DFT results

Task: estimate the r²SCAN+D3(BJ) result for I$_{4}$BrF$_{3}$ [Imm2].
Answer: CBM effective mass 0.65 m0

Task: estimate the TM result for BaSrAuSb [F-43m].
Answer: CBM effective mass 0.16 m0

Q: What does PBEsol give for RbAgSe [P4/nmm]?
A: The CBM effective mass is 0.11 m0.

Task: estimate the r²SCAN+SOC result for CsNa$_{2}$SbSe$_{3}$S [Cm].
Answer: CBM effective mass 0.88 m0

Task: estimate the r²SCAN result for Rb$_{2}$LiTlI$_{4}$ [P2/m].
Answer: CBM effective mass 0.55 m0

Q: What does GFN1-xTB (tight binding) give for PbSi$_{6}$C$_{7}$ [R3m]?
A: The CBM effective mass is 0.53 m0.

Task: estimate the HLE17 result for ordered ZrPtSn$_{0.5}$Si$_{0.5}$ [R3m].
Answer: CBM effective mass 0.90 m0

Q: What does r²SCAN give for BaSrTiTe$_{4}$ [P2$_{1}$/m]?
A: The CBM effective mass is 1.44 m0.